Rb2Cd2OSe2 (C2/m) by HSE06 hybrid DFT => theoretical VBM–CBM gap 2.35 eV
BaCuBi (P6̄m2), Ag_Cu, 1 in 8 by r2SCAN meta-GGA => energy of substitution -0.25 eV
La₄YSe₅ (I4/mmm) by DFT (PBEsol) => volume per atom 26.5 Å^3/atom
V₃S₄ (trivanadium tetrasulfide) (P6₃/m), Cl_S (4-fold site), 12.5% Cl by r2SCAN+rVV10 => DOS within ~0.4 eV of EF 0.386 states/eV per atom
MoP (P3m1), Au substituting for Mo, 1 in 18 by AM05 (remark: doubtful: it includes the strain energy of another functional's geometry) => energy of substitution 3.72 eV
LaCuGa (101̄0) surface (P6̄2m), 18.2 Å film by BEEF-vdW => DOS within ~0.2 eV of EF 0.735 states/eV per atom
ordered In₀.₈Al₀.₂N (010) surface (Cm), 6.9 Å film by r2SCAN meta-GGA => theoretical VBM–CBM gap 0.88 eV
pyrite-type SiN₂, Zn_Si, 1 in 16 by DFT (PBEsol) (remark: doubtful) => energy of substitution 5.55 eV
ZrTi3Se8, sheet by HSE12 => theoretical largest energy gap near the Fermi level 0.629 eV, theoretical energy separation between the highest filled and lowest empty states 0.629 eV
RuCuGa2 (P4/mmm) by SevenNet-l3i5 (machine-learned potential) (remark: doubtful: it relaxed to a cell whose proportions differ from the given one's by over 8%) => volume per atom 14.2 Å^3/atom
M'-lutetium orthotantalate (P2/c), Cr_Lu, 1 in 4 by DFT (PBEsol) (remark: doubtful) => largest local spin magnetic moment μ_spin 2.368 Bohr magnetons
Ti₄MoC₄ (100) surface (I4/m), 6.8 Å film by MACE-MPA-0 (machine-learned potential) => surface energy σ 2.56 J m-2
cotunnite-type manganese difluoride (001) surface (Pnma), 3.4 Å film by vdW-DF2 (remark: not the ground state; doubtful: it includes the strain energy of another functional's geometry) => surface energy σ 0.19 J m-2
Nb3AlC (Cmcm), neutral C vacancy, 30-atom cell, from the pure elements by DFT (PBEsol) => E_form 2.62 eV
V3GaC (Cmcm) by SCAN (remark: doubtful: it includes the strain energy of another functional's geometry) => formation enthalpy -0.52 eV atom⁻¹
WIr2In (P4/mmm), (110) surface, 8.1 Å film by r2SCAN meta-GGA (remark: doubtful) => DOS within ~0.2 eV of EF 0.684 states/eV per atom